crystal  symmetry  system  method  cell volume per atom [Å3/atom]
Bi2Te2O7  C2/m  +2% uniaxial strain along [100]  GGA-PBEsol  16
V2AuC  No. 160  -  PET-OMAD-S (machine-learned potential)  12
LaLuCo2Si2  No. 74  +2.4% axial strain in the [100] direction  GGA-PBEsol  18
Zn2SnSiO6  R3  +3.6% biaxial strain in the (11-20) plane  CHGNet 0.3.0+D3(BJ) (machine-learned potential)  10
SrCa2Al  No. 99  -  LDA  33
ordered Mg0.5Zn0.5S  No. 160  (0001) in-plane biaxial strain of -3%  GGA-PBEsol  20
Y3ScO6  No. 148  -  LDA  14
Ca4Mg2SSe5  No. 12  -  r²SCAN  24
TiWCoCu  Pmmm  +1% uniaxial strain along [001]  OFR2  13
CaZnGe  P63mc  at 0.5 GPa  LDA  19
MgGeAs2 (magnesium germanium arsenide)  No. 122  P = 2 GPa  GGA-PBEsol  24
LaZr3  No. 123  -  GGA-PBEsol  25